Calculated properties

Task: estimate the DFT-PBEsol result for intermetallic Ta2Pt4Ni3 in C2/m.
Answer: volume 13.9 Å³/atom

Task: estimate the DFT-r2SCAN result for barium titanium oxide (Ba2Ti5O9) in P4/mmm.
Answer: lattice constant a 4.003 Å and lattice constant c 12.26 Å